Calculations on IrLa6Ge2 (space group P-62m, no. 189) with r²SCAN yield a nearest neighbours (La–Ir) of 2.98 Å and a nearest neighbours (La–Ge) of 3.16 Å.
With r²SCAN+rVV10, we obtain for TaRbCs2Te4 (space group I-42m, no. 121) a nearest neighbours (Ta–Te) of 2.62 Å, a nearest neighbours (Rb–Te) of 3.55 Å and a nearest neighbours (Cs–Te) of 3.71 Å.
With r²SCAN, we obtain for La4AgAl (space group P21/m) a nearest neighbours (La–Ag) of 2.95 Å and a nearest neighbours (La–Al) of 3.23 Å.
With r²SCAN+U, we obtain for CuMgMn3O8 (space group C2/m) a nearest neighbours (Mn–O) of 1.88 Å, a nearest neighbours (Cu–O) of 1.99 Å and a nearest neighbours (Mg–O) of 2.00 Å.
With r²SCAN, we obtain for Mg11Co2 (space group I-43m) a nearest neighbours (Mg–Co) of 2.82 Å and a nearest neighbours (Mg–Mg) of 2.88 Å.
Calculations on Mn4LiO8 (space group P212121, no. 19) with r²SCAN+U yield a nearest neighbours (Mn–O) of 1.84 Å and a nearest neighbours (Li–O) of 1.93 Å.
Calculations on Ag2CsBr2Cl (space group Cmcm, no. 63) with r²SCAN+rVV10 yield a nearest neighbours (Ag–Br) of 2.64 Å, a nearest neighbours (Ag–Cl) of 2.70 Å and a nearest neighbours (Cs–Br) of 3.65 Å.
Calculations on AgPt4Ba2Sb3 (space group P-4m2, no. 115) with r²SCAN yield a nearest neighbours (Pt–Sb) of 2.65 Å, a nearest neighbours (Pt–Ag) of 2.72 Å and a nearest neighbours (Ba–Ag) of 3.53 Å.
Calculations on Cu3Sc3GeSi2 (space group P-62m, no. 189) with r²SCAN yield a nearest neighbours (Cu–Si) of 2.45 Å, a nearest neighbours (Cu–Ge) of 2.55 Å and a nearest neighbours (Sc–Si) of 2.75 Å.
Calculations on Rh7Sc (space group Fm-3m, no. 225) with r²SCAN yield a nearest neighbours (Rh–Rh) of 2.72 Å and a nearest neighbours (Sc–Rh) of 2.72 Å.
With r²SCAN, we obtain for Sc3BSe6 (space group Cmc21, no. 36) a nearest neighbours (B–Se) of 2.06 Å and a nearest neighbours (Sc–Se) of 2.65 Å.
Calculations on AlMgYGe2 (space group P3m1, no. 156) with r²SCAN yield a nearest neighbours (Mg–Ge) of 2.59 Å, a nearest neighbours (Al–Ge) of 2.62 Å and a nearest neighbours (Y–Ge) of 2.97 Å.
Calculations on Cd2MgCs2Se4 (space group C2/m, no. 12) with r²SCAN+rVV10 yield a nearest neighbours (Cd–Se) of 2.59 Å, a nearest neighbours (Mg–Se) of 2.76 Å and a nearest neighbours (Cs–Se) of 3.59 Å.
Calculations on Hf2Fe2RhIrAl2 (space group P-4m2) with r²SCAN yield a nearest neighbours (Fe–Al) of 2.65 Å, a nearest neighbours (Hf–Fe) of 2.65 Å, a nearest neighbours (Hf–Rh) of 2.65 Å and a nearest neighbours (Ir–Al) of 2.65 Å.
With r²SCAN, we obtain for ScSrKSi2O7 (space group P21/c, no. 14) a nearest neighbours (Si–O) of 1.61 Å, a nearest neighbours (Sc–O) of 2.06 Å, a nearest neighbours (Sr–O) of 2.59 Å and a nearest neighbours (K–O) of 2.64 Å.
Calculations on HgSb2 (space group I41/amd, no. 141) with r²SCAN+rVV10 yield a nearest neighbours (Sb–Sb) of 2.99 Å and a nearest neighbours (Hg–Sb) of 3.04 Å.
Calculations on MnF6 (space group P-1) with r²SCAN+U+rVV10 yield a nearest neighbours (Mn–F) of 1.72 Å.
Calculations on CuPd5Ge (space group C2/c, no. 15) with r²SCAN yield a nearest neighbours (Cu–Cu) of 2.40 Å and a nearest neighbours (Pd–Ge) of 2.41 Å.
Calculations on Ir2MnTa (space group I4/mmm, no. 139) with r²SCAN yield a nearest neighbours (Mn–Ir) of 2.72 Å and a nearest neighbours (Ta–Ir) of 2.72 Å.
Calculations on CuAg2Br3 (space group P3m1, no. 156) with r²SCAN+rVV10 yield a nearest neighbours (Cu–Br) of 2.41 Å and a nearest neighbours (Ag–Br) of 2.61 Å.
Calculations on Sc3PtSn3 (space group C2/m) with r²SCAN yield a nearest neighbours (Pt–Sn) of 2.65 Å, a nearest neighbours (Sc–Pt) of 2.87 Å and a nearest neighbours (Sc–Sn) of 2.89 Å.
With r²SCAN, we obtain for SnZn3Zr2 (space group Fmmm, no. 69) a nearest neighbours (Zn–Zn) of 2.44 Å, a nearest neighbours (Zn–Sn) of 2.63 Å, a nearest neighbours (Zr–Zn) of 2.93 Å and a nearest neighbours (Zr–Sn) of 3.02 Å.
With r²SCAN+rVV10, we obtain for YLi3Te3 (space group R-3, no. 148) a nearest neighbours (Li–Te) of 2.74 Å and a nearest neighbours (Y–Te) of 3.08 Å.
With r²SCAN+rVV10, we obtain for KSrCuBr4 (space group P21/m) a nearest neighbours (Cu–Br) of 2.40 Å, a nearest neighbours (Sr–Br) of 3.03 Å and a nearest neighbours (K–Br) of 3.21 Å.
Calculations on Cu2Er2O5 (space group Pna21, no. 33) with r²SCAN+U yield a nearest neighbours (Cu–O) of 1.93 Å and a nearest neighbours (Er–O) of 2.19 Å.
With r²SCAN, we obtain for Sr4InAl (space group P-1) a nearest neighbours (Al–Al) of 2.63 Å, a nearest neighbours (Sr–Al) of 3.39 Å and a nearest neighbours (Sr–In) of 3.48 Å.
Calculations on Ag2AlTeSe4 (space group P1) with r²SCAN+rVV10 yield a nearest neighbours (Al–Se) of 2.37 Å, a nearest neighbours (Ag–Se) of 2.55 Å and a nearest neighbours (Te–Se) of 2.60 Å.
With r²SCAN+rVV10, we obtain for MnCuRbTe2 (space group I-4m2, no. 119) a nearest neighbours (Cu–Te) of 2.69 Å, a nearest neighbours (Mn–Te) of 2.69 Å and a nearest neighbours (Rb–Te) of 3.74 Å.
With r²SCAN, we obtain for TaAl3 (space group I4/mmm) a nearest neighbours (Al–Al) of 2.74 Å and a nearest neighbours (Ta–Al) of 2.74 Å.
With r²SCAN, we obtain for Tb5Si3C (space group P63/mcm, no. 193) a nearest neighbours (Tb–C) of 2.48 Å and a nearest neighbours (Tb–Si) of 3.02 Å.
Calculations on PtZnLa2O6 (space group R-3, no. 148) with r²SCAN yield a nearest neighbours (Pt–O) of 2.02 Å, a nearest neighbours (Zn–O) of 2.06 Å and a nearest neighbours (La–O) of 2.39 Å.
With r²SCAN+U+rVV10, we obtain for MnIBr2 (space group Cm, no. 8) a nearest neighbours (Mn–Br) of 2.53 Å and a nearest neighbours (Mn–I) of 2.79 Å.